Calculated properties

Cp adsorbed on Si-terminated TaSi2(10-12)
functional: optB88-vdW//rev-vdW-DF2
remark: the same calculation in rev-vdW-DF2 missed its lab check
E_form using CH4 gas and H2 gas as references: 5.19 eV

(101) surface of α-cristobalite SiO2 with a single-silanol density of 4.9 nm⁻², adsorbed product of the step O-H* + SiHCl3 → O-SiHCl2* + HCl, coverage 0.61 per nm²
functional: r2SCAN on r2SCAN+rVV10 geometries
remark: the product may have lower forms
E_vac(with adsorbate) − E_vac(without adsorbate): -0.25 eV

the reaction Ir(C2H4)2Cp(g) + 18 H2O(g) → Ir(s) + 9 CO2(g) + 49/2 H2(g)
functional: ωB97M-V with measured sublimation enthalpies
remark: this method missed its lab check
298 K reaction enthalpy: 6.58 eV

gaseous EtC≡CEt, name: 3-hexyne
functional: ωB97X-D3(BJ)
Hirshfeld charge per CH3 group: 0.02 e
Hirshfeld charge per CH2 group: 0.06 e
Hirshfeld charge on each C atom that bears no H: -0.08 e

hydroxyl-terminated α-Al2O3(0001) (15.3 μ-OH/nm²), band of the C-H stretch of CH bonded to two C and Hf (the lower in wavenumber of 2 such; one mode per cell) at the reacting site after the step O-H* + Hf(MeCp)2Me(OMe) → O-Hf(MeCp)2(OMe)* + CH4, 1.4 nm² cell
functional: PBEsol
remark: not checked against measurements; the product may have lower forms
out-of-plane IR intensity per cell: 2.7 km/mol

single-atom I adsorbate on the mixed Si+Ti termination of Ti5Si3(0001)
functional: rev-vdW-DF2
remark: this method missed its lab check on binding energies; the program warned about an electronic state
adsorption Gibbs free energy ΔG_ads(T, p) at T = 200 °C and p = 10 Pa, harmonic approximation: -3.07 eV
adsorption Gibbs free energy ΔG_ads(T, p) at T = 300 °C and p = 10 Pa, harmonic approximation: -2.86 eV
adsorption Gibbs free energy ΔG_ads(T, p) at T = 400 °C and p = 10 Pa, harmonic approximation: -2.65 eV

the reaction NiCl2* → NiCl* + Cl* on Ni/Si-terminated NiSi(111)
functional: rev-vdW-DF2
remark: this method puts whole depositions too far uphill
reaction energy with each species adsorbed separately: -0.75 eV

clean ruthenium (0001) surface, reaction Hf(NMe2)4 → Hf(NMe2)3* + NMe2* (Hf(NMe2)4 = tetrakis(dimethylamido)hafnium) at a full inhibitor layer of chlorotrimethylsilane (bound by SiMe3Cl → SiC3H8Cl* + ½ H2; 1.9 per nm²), 1.57 nm² cell, gas at 10 Pa
functional: transition-state theory on r2SCAN+rVV10
remark: not checked against measurements; an unconfirmed saddle; other bonds change too; the inhibitors move aside, over an unknown barrier; the product can fall back, so it assumes a further step that takes 1 s; with estimated vibrations
log10 of the site-normalized net reaction rate in s⁻¹ at 150 °C, with competing channels neglected: 4.1
log10 of the site-normalized net reaction rate in s⁻¹ at 250 °C, with competing channels neglected: 3.6
log10 of the site-normalized net reaction rate in s⁻¹ at 350 °C, with competing channels neglected: -0.1

amorphous In-Ga-Zn oxide (In:Ga:Zn = 4:1:1), metal atom (of those within 4 Å) whose 1s level changes most at an O vacancy (charge +2)
functional: r2SCAN
remark: such values missed their lab check, which had only other elements; a learned potential made the glass; most sites include a lasting rearrangement of the glass
site-averaged magnitude of C_Q for ¹¹⁵In (13 sites with In in that position): 231 MHz
magnitude of the ¹¹⁵In NQCC C_Q, lowest of 13 In-occupied sites: 93 MHz
¹¹⁵In quadrupole coupling e²qQ/h (C_Q), largest magnitude among 13 sites occupied by In: 386 MHz
1σ variation over 13 In sites in the unsigned ¹¹⁵In NMR quadrupolar coupling C_Q: 85 MHz

gaseous Ru(acnac)2, acnac: 4-methylamino-3-penten-2-onato
functional: ωB97M(2)//PBE0-D3(BJ)
relative singlet energy (triplet reference): 19.3 kJ/mol

gas-phase dissociative electron attachment e⁻ + RhCp(CO)(CNMe) → RhCp(CNMe)⁻ + CO, CNMe: methyl isocyanide
functional: PBE0-D3(BJ)//ωB97X-D3(BJ)
remark: not checked against measurements
thermodynamic threshold energy at 0 K: 1.37 eV

gaseous GeF4(PH3), name: tetrafluoro(phosphine)germanium
functional: binary-encounter-Bethe (BEB) theory on Hartree-Fock orbitals with an ωB97M-V threshold
remark: not checked against measurements
total electron impact ionisation cross-section at 12 eV: 0.0362 Å²
total electron impact ionisation cross-section at 15 eV: 0.324 Å²
total electron impact ionisation cross-section at 20 eV: 1.53 Å²
total electron impact ionisation cross-section at 30 eV: 4.80 Å²
total electron impact ionisation cross-section at 50 eV: 8.17 Å²
total electron impact ionisation cross-section at 70 eV: 9.43 Å²

interstitial O in a stack of amorphous Al2O3 between W(110) electrodes, 1.5 Å from the electrode's outer plane at interface 2, 8.8×10¹³ per cm²
functional: r2SCAN
remark: one site in one model
shortest bond length of the O atom, to Al: 1.81 Å

gas-phase reaction Al(hfac)(CH3)2 → Al(hfac)(CH3) + CH3, hfac: hexafluoroacetylacetonate
functional: a collision-limit estimate on PBE0-D3(BJ) with Lindemann falloff
remark: not checked against measurements
decadic logarithm of the maximum rate coefficient in s⁻¹ at 300 °C in 100 Pa of N2: -4.4

the gas-phase reaction Mg(NMe2)2 + NH3 → Mg(NH2)(NMe2) + HNMe2
functional: r2SCAN-D4//PBE0-D3(BJ)
remark: not checked against measurements
ΔrH(298 K): -10.5 kJ/mol

Hf0.5Zr0.5O2:Ge (Pca2₁, Ge on 6.25% of cation sites), (001) film at -1% biaxial strain, one quasi-random Hf15Zr15Ge2O64 cell
functional: LDA
remark: not checked against measurements
⟨ε^S⟩, static relative permittivity: 22.6
εzz^S (static, z along the film normal): 24.7
average high-frequency dielectric constant ε∞: 5.30
clamped static relative permittivity along a (long axis): 19.0
static dielectric constant along b at fixed strain: 24.2
clamped static relative permittivity along the polar axis c: 24.7

isolated Fe atom on substrate-free single-layer h-BN with a 21.8° misorientation tilt boundary of pentagons and heptagons having homonuclear B-B bonds
functional: rev-vdW-DF2 on r2SCAN+rVV10 geometries
remark: not checked against measurements; assumes that the spin changes freely
top-to-bottom penetration barrier (Eb) from the as-landed adsorbed state: 1.41 eV
penetration barrier from below, relative to the landing site: 1.10 eV

tetragonal SrCu2Si2 in I4/mmm
functional: TASK
remark: not checked against measurements
Fermi surface area (both spin channels included): 24.4 Å⁻²
mean Fermi velocity vF: 9.13 ×10⁵ m/s
g(EF), electronic density of states per atom at the Fermi level: 0.290 states/(eV atom)

one oxygen atom introduced into the amorphous TiN structure, mean over cells, without zero-point energy
functional: RPBE on rescaled r2SCAN geometries
remark: not checked against measurements; a most stable site has a host atom moved to another place, and a lower one may have been missed; a learned potential made the glass
absorption energy per atom at the most stable site relative to triplet-state O2 gas: -4.13 eV

reaction Ta(N(CH3)2)3(NH2)* → Ta(N(CH3)2)2(NH2)* + N(CH3)2* on N-terminated ε-TaN(10-11)
functional: rev-vdW-DF2
length of the breaking Ta-N bond in the transition state: 3.48 Å
modulus of the imaginary harmonic frequency of the transition structure on a rigid slab: 33 1/cm
transition-state net Bader charge of the adsorbate: -0.46 e
zero-point vibrational energy correction to the forward reaction barrier: -0.08 eV

monoclinic HfO2 in P2_1/c, substitutional manganese on the hafnium site, charge +2, spin 5/2, about C1 symmetry, nucleus: O with 3 Hf at 2.05 to 2.12 Å, 5.23 Å from the atom with the most spin
functional: PBEsol on HSE06 geometries
isotropic ¹⁷O HFCC: -1.82 MHz
¹⁷O dipolar hyperfine coupling T (A∥ = a_iso + 2T): -3.53 MHz
¹⁷O quadrupole coupling constant: -1.09 MHz
integrated spin magnetization in the atom's Voronoi volume: 0.116 electrons

*CH2CH → *C2H2 + *H on the Al/Ir-terminated IrAl(110) facet
functional: r2SCAN+rVV10//rev-vdW-DF2
remark: the same calculation in rev-vdW-DF2 missed its lab check
Ea from the adsorbed reactant: 0.51 eV

the reaction SiI2CH2CHCH2* → SiICH2CHCH2* + I* on Si-terminated IrSi(011) (axes b < a < c)
functional: optB88-vdW//rev-vdW-DF2
remark: not checked against measurements
reaction energy with each species adsorbed separately: -0.48 eV

monoclinic InGaZnO4 in P2/m, vacancy–hydrogen complex (Vac_Ga–H_i), Ga and Zn ordered in rows, charge -1, spin 1/2, about C1 symmetry, nucleus: Zn with 4 O at 1.91 to 2.00 Å, 2.3 Å from the atom with the most spin
functional: HSE06
remark: this charge is never the stable one; the isotropic part lacks core polarization
⁶⁷Zn A-tensor principal value closest to zero: -22.4 MHz
⁶⁷Zn HFC tensor eigenvalue of intermediate magnitude: -32.3 MHz
⁶⁷Zn A-tensor principal value (largest by magnitude): -34.1 MHz

C in Fd-3m, Cu on C's site, net spin 2 μB at charge +1 and 3 μB at charge 0
functional: DD-r2SCAN
remark: the spin is unsure; from an extrapolated curve; such barriers missed their lab check, and real ones can be far lower
classical thermal barrier for hole capture from the 1D configuration-coordinate model, starting charge state 0: 0.87 eV

adsorbed MoO((CH3)3CN) on Mo(110)
functional: rev-vdW-DF2
remark: a ligand is bound by another atom than usual
net QTAIM charge on the adsorbate: -1.74 e
ΔWF on adsorption, 1.12 nm² per adsorbate: -1.02 eV
highest unscaled harmonic adsorbate frequency ω_max: 3002 1/cm

Si3H8* → SiH3SiH2SiH2* + H* on the Si-terminated C54-TiSi2(111) surface
functional: RPBE//rev-vdW-DF2
remark: it probably has a faster way to split
ETS relative to the gas-phase reactant: 0.55 eV

solution-phase exchange [GeF2(OH)3]⁻ + HF ⇄ [GeF3(OH)2]⁻ + H2O (solvent: water)
functional: ωB97M-V/SMD//B3LYP-D4 with 12 explicit outer waters
remark: not checked against measurements, and ωB97M-V/SMD's mean absolute error on binding constants is 1.8 log units
log K at 25 °C: 3.0
standard free energy of reaction (ΔG°_r, 25 °C): -16.8 kJ/mol

free pair of neutral rhenium and bismuth atoms, lowest electronic state found, head-on collision, by centre-of-mass energy
functional: scalar-relativistic LDA
remark: not checked against measurements; lacks spin-orbit coupling, which matters here
turning-point distance for a collision energy of 1 eV: 1.980 Å
turning-point distance for a collision energy of 3 eV: 1.916 Å
turning-point distance for a collision energy of 10 eV: 1.777 Å
turning-point distance for a collision energy of 30 eV: 1.575 Å
turning-point distance for a collision energy of 100 eV: 1.295 Å

Si0.5Ge0.5(100)-(2×1):H (one H per dimer atom), etch step (*Si)2Si(OH)2 + H2O(g) → (*Si)Si(OH)3 + *SiH (H2O breaking the Si-Si back bond; once the site has reacted with 1 H2O), at the Si that starts bonded to O at 1.64, O at 1.65, Si at 2.36 and Si at 2.36 Å, whose 2.36 Å bond breaks, 1.22 nm² cell
functional: r2SCAN+rVV10
remark: not checked against measurements; one random arrangement of the alloy
initial-state adsorption energy Ead (negative for binding): -0.53 eV
ΔE (separated reactants → product): -0.94 eV

monoclinic ZrO2, chlorine–vacancy complex (Cl_O–Vac_Zr), in its lowest form at each charge
functional: r2SCAN
remark: not checked against measurements
min eig(Pij), elastic dipole tensor, q = -3, EF − E_VBM = 0 (positive for expansion): 5.1 eV
middle principal elastic dipole moment at charge -3, Fermi level at VBM (sign convention: positive expands the crystal): 8.6 eV
most positive principal value of the elastic dipole tensor for charge state -3, Fermi level pinned at the VBM (positive for an expansive defect): 19.6 eV

non-crystalline Al2SiO5, reaction Al-O + H2O → Al-OH + H-O of one molecule with one Al-O bond, at one 1.81 Å bond picked as typical, with the attacked Al bonded to 4 O, and the leaving O to 3 Al at angles of 110° and 115° to the bond
functional: rev-vdW-DF2 on r2SCAN+rVV10 geometries
remark: not checked against measurements; a learned potential made the glass; other bonds change too; the search is unsure in glasses with a metal
energy of the molecular precursor state relative to the gas-phase molecule plus the empty glass: -0.20 eV